LAK predicts that S-site Se (next to 5 Zr) in ordered Hf0.25Zr0.75SiS in I4mm (1 in 8) (remark: doubtful: it includes the strain energy of another functional's geometry) has a substitutional energy of 0.80 eV.
r²SCAN predicts that a Ta substitutional in alpha-Ti in P6_3/mmc (1 in 36) has a substitutional energy of 0.36 eV.
MACE-MPA-0 (machine-learned potential) gives Al substituting for Zn in CdZnTe2 in P3m1 (under +1.5% of biaxial strain in the (0001) plane, 1 in 9) a substitutional energy of 0.36 eV.
PET-OMat-S (machine-learned potential) predicts that In substituting for Zn in Mg3Zn2O5 in Immm (1 in 10) has a substitutional energy of 1.45 eV.
PET-MAD-S 1.6 (machine-learned potential) gives Ga-site Si (next to 1 As, 3 In and 3 Li) in AsGa2InLi2 in P3m1 (1 in 12) a substitutional energy of 0.59 eV.
PET-OMAD-S (machine-learned potential) predicts that Zn-site In in As2SnZn in P-4m2 (1 in 8) has a substitutional energy of 0.16 eV.
PBE predicts that N substituting for O in Mn3O4 in I41/amd (1 in 16) (remark: not the ground state) has a substitutional energy of 2.70 eV.
PBE+D3(BJ) predicts that Se-site Sb in MoReS3Se in P3m1 (1 in 4) (remark: doubtful: the cells may differ in a second way, such as a distortion that only some of them made, so their differences needn't come from the stated change) has a substitutional energy of -0.09 eV.
PBE predicts that Ga-site Pb (site 3 of 3) in AlAs3Ga5Sb3 in R3 (1 in 10) (remark: doubtful: it includes the strain energy of another functional's geometry) has a substitutional energy of 1.43 eV.
PBEsol predicts that C substituting for Ge (site 4 of 4) in Ge2STe in Cm (1 in 16) has a substitutional energy of 3.84 eV.
PBE predicts that Se-site Bi (site 2 of 5) in ordered HfSnS1.5Se2.5 in Pm (1 in 10) (remark: doubtful: it includes the strain energy of another functional's geometry) has a substitutional energy of 0.99 eV.
PBEsol+D3(BJ) predicts that P-site Si in P2SnZn in P-4m2 (1 in 16) (remark: doubtful: it includes the strain energy of another functional's geometry) has a substitutional energy of 1.35 eV.
SevenNet-l3i5+D3(BJ) (machine-learned potential) gives N-site C (site 5 of 6) in BLaN2 in P-1 (1 in 12) a substitutional energy of 4.16 eV.
r²SCAN+rVV10 gives Ga-site Ge (site 1 of 3) in ordered Ga1.5Al0.5O3 in R3 (1 in 12) a substitutional energy of 3.39 eV.
LDA gives Se-site As (site 2 of 3) in ordered MoSe1.5Te0.5 in P3m1 (under -1.5% of biaxial strain in the (0001) plane, 1 in 27) (remark: doubtful: it includes the strain energy of another functional's geometry) a substitutional energy of 1.31 eV.
PET-OMat-S+D3(BJ) (machine-learned potential) gives Zr-site W (6-fold site) in η-NRu2Zr4 (1 in 16) a substitutional energy of 0.64 eV.
PET-MAD-S 1.6 (machine-learned potential) gives S-site As (site 2 of 6) in CdS6Zn5 in P3m1 (1 in 18) a substitutional energy of 2.29 eV.
PBEsol predicts that Zr-site Na in FeV3Zr2 in R-3m (1 in 8) has a substitutional energy of 3.80 eV.
PBEsol gives Ag-site Pb in AgInS2 in Fdd2 (under -1% of biaxial strain in the (110) plane, 1 in 8) a substitutional energy of 0.94 eV.
PBEsol gives Ca-site Sc in CaPtSi3 in I4mm (1 in 5) a substitutional energy of 0.42 eV.
PBEsol gives N-site O in willemite-II N4Si3 (1 in 16) a substitutional energy of 0.81 eV.
LDA predicts that S-site As (next to 3 Ti) in MoS4Ti in P-6m2 (1 in 16) (remark: doubtful: it includes the strain energy of another functional's geometry) has a substitutional energy of 2.26 eV.
optB88-vdW predicts that W-site Al in Mo2S5SeW in P3m1 (1 in 4) (remark: doubtful: it includes the strain energy of another functional's geometry) has a substitutional energy of 2.53 eV.
SevenNet-0 (machine-learned potential) predicts that As-site Si in ordered NbAs0.25P0.75 in Pmm2 (1 in 4) has a substitutional energy of 0.26 eV.